DFT results

compound	symmetry	case	functional	bulk modulus B_0 [GPa]
LiFeP2O7	Aem2	-	r2SCAN+U	43
Ti3GaO	Cmcm	-	DFT-r2SCAN	166
Sc3Ni8Zn5	Pm-3m, No. 221	-	DFT-r2SCAN	143
K3Na2Sr3Nb4Mo4O24	P-43m, No. 215	-	DFT-r2SCAN	194
VCoB8	P21/c, No. 14	-	DFT-r2SCAN	258
GdSI	Pmmn	-	r2SCAN+rVV10	21
Ti3Fe3N	Fd-3m, No. 227	-	DFT-r2SCAN	174
NiRh7S12	P1, No. 1	-	DFT-r2SCAN	152
SrRh5As2	Immm, No. 71	-	DFT-r2SCAN	154
BiCuP2Se6	R-3	-	r2SCAN+rVV10	28
Fe3GaGe2	P6/mmm, No. 191	-	DFT-r2SCAN	127
ScCrO2	P2/c, No. 13	-	DFT-r2SCAN	142
NaCu2Mg2CrV4O16	C2/m, No. 12	-	DFT-r2SCAN	120
MnCoIrSi	P4/nmm, No. 129	-	DFT-r2SCAN	248
Mg5Nb2O10	P-1	no spin	DFT-r2SCAN	109
Bi2Cu3O6	R-3m	-	r2SCAN+U+rVV10	102